DFT results

1. MgNiIn₂ (No. 63): r2SCAN meta-GGA small-sphere absorption in water over the 400–700 nm range 12 μm²/μm³, small-sphere absorption in water over the 700–1350 nm range 5.5 μm²/μm³
2. SrAuSbSe3 (P21/m): r2SCAN+rVV10 small-sphere absorption in water over the 400–700 nm range 6.5 μm²/μm³, small-sphere absorption in water over the 700–1350 nm range 2.5 μm²/μm³
3. Nb4MoMn (P4/mmm): r2SCAN meta-GGA small-sphere absorption in water over the 400–700 nm range 9.7 μm²/μm³, small-sphere absorption in water over the 700–1350 nm range 3.6 μm²/μm³
4. Ta4Mo3Mn (P4/mmm): r2SCAN meta-GGA small-sphere absorption in water over the 400–700 nm range 12 μm²/μm³, small-sphere absorption in water over the 700–1350 nm range 4.7 μm²/μm³
5. Zr₃Au₄Zn₄ (No. 71): r2SCAN meta-GGA small-sphere absorption in water over the 400–700 nm range 16 μm²/μm³, small-sphere absorption in water over the 700–1350 nm range 4.8 μm²/μm³
6. IrAgB (No. 43): r2SCAN meta-GGA small-sphere absorption in water over the 400–700 nm range 13 μm²/μm³, small-sphere absorption in water over the 700–1350 nm range 5.5 μm²/μm³
7. LaBiS (P4/nmm): r2SCAN+rVV10 small-sphere absorption in water over the 400–700 nm range 25 μm²/μm³, small-sphere absorption in water over the 700–1350 nm range 5.7 μm²/μm³
8. TiRhPtGa (No. 119): r2SCAN meta-GGA small-sphere absorption in water over the 400–700 nm range 8.0 μm²/μm³, small-sphere absorption in water over the 700–1350 nm range 4.0 μm²/μm³
9. LaAsO (No. 11): r2SCAN meta-GGA small-sphere absorption in water over the 400–700 nm range 5.0 μm²/μm³, small-sphere absorption in water over the 700–1350 nm range 9.4 μm²/μm³
10. CaGa (Pnma): r2SCAN meta-GGA small-sphere absorption in water over the 400–700 nm range 26 μm²/μm³, small-sphere absorption in water over the 700–1350 nm range 7.0 μm²/μm³
11. Sr₅In₅Sn (No. 187): r2SCAN meta-GGA small-sphere absorption in water over the 400–700 nm range 19 μm²/μm³, small-sphere absorption in water over the 700–1350 nm range 4.2 μm²/μm³
12. La₂Cu₂In₃ (No. 12): r2SCAN meta-GGA small-sphere absorption in water over the 400–700 nm range 17 μm²/μm³, small-sphere absorption in water over the 700–1350 nm range 4.6 μm²/μm³
13. SrP₅ (No. 11): r2SCAN meta-GGA small-sphere absorption in water over the 400–700 nm range 6.8 μm²/μm³, small-sphere absorption in water over the 700–1350 nm range 3.7 μm²/μm³
14. Ru₄AlGe₃ (No. 123): r2SCAN meta-GGA small-sphere absorption in water over the 400–700 nm range 12 μm²/μm³, small-sphere absorption in water over the 700–1350 nm range 9.7 μm²/μm³
15. Sc2Fe3Al (P63/mmc): r2SCAN meta-GGA small-sphere absorption in water over the 400–700 nm range 15 μm²/μm³, small-sphere absorption in water over the 700–1350 nm range 4.3 μm²/μm³
16. La₄As₃F (No. 65): r2SCAN+rVV10 small-sphere absorption in water over the 400–700 nm range 10 μm²/μm³, small-sphere absorption in water over the 700–1350 nm range 17 μm²/μm³
17. Mg₈Mn (No. 139): r2SCAN meta-GGA small-sphere absorption in water over the 400–700 nm range 7.6 μm²/μm³, small-sphere absorption in water over the 700–1350 nm range 1.8 μm²/μm³
18. Ti3O (Cmmm): r2SCAN meta-GGA small-sphere absorption in water over the 400–700 nm range 13 μm²/μm³, small-sphere absorption in water over the 700–1350 nm range 4.2 μm²/μm³
19. Pt₃CuBe₂ (No. 123): r2SCAN meta-GGA small-sphere absorption in water over the 400–700 nm range 15 μm²/μm³, small-sphere absorption in water over the 700–1350 nm range 5.5 μm²/μm³
20. Fe₃GaSn₂ (No. 191): r2SCAN meta-GGA small-sphere absorption in water over the 400–700 nm range 12 μm²/μm³, small-sphere absorption in water over the 700–1350 nm range 4.6 μm²/μm³
21. Ti₄NbPt₅ (No. 123): r2SCAN meta-GGA small-sphere absorption in water over the 400–700 nm range 14 μm²/μm³, small-sphere absorption in water over the 700–1350 nm range 4.4 μm²/μm³
22. CuTi₄N₃ (No. 194): r2SCAN meta-GGA small-sphere absorption in water over the 400–700 nm range 23 μm²/μm³, small-sphere absorption in water over the 700–1350 nm range 5.0 μm²/μm³
23. Ag₃TiSe₄ (No. 215): r2SCAN+rVV10 small-sphere absorption in water over the 400–700 nm range 5.7 μm²/μm³, small-sphere absorption in water over the 700–1350 nm range 3.9 μm²/μm³
24. Hf₄TiRu₅ (No. 123): r2SCAN meta-GGA small-sphere absorption in water over the 400–700 nm range 9.3 μm²/μm³, small-sphere absorption in water over the 700–1350 nm range 4.2 μm²/μm³